Calculated properties

Formula; Space group; Method; Result
YAcCu2Ge2; #164; r²SCAN; "mean Bader basin volume (Y) 15.4 Å³; mean Bader basin volume (Ac) 26.2 Å³; mean Bader basin volume (Cu) 17.7 Å³; mean Bader basin volume (Ge) 25.6 Å³"
C16H12Cl4N2O2; #15; r²SCAN+rVV10; calculated band gap 1.81 eV
Hf4AlAsN2; P-6m2; r²SCAN; "quadrupole coupling size (As) 16.6 MHz; highest NQR line (As) 8.31 MHz; field gradient Vzz (N) -0.33 ×10²¹ V/m²; field gradient's asymmetry (N) 0.00; quadrupole coupling size (N) 0.166 MHz; highest NQR line (N) 0.124 MHz"
Zr3Fe2Ir; P4/mmm; r²SCAN; mean interband ε2 from 800 to 2500 nm 36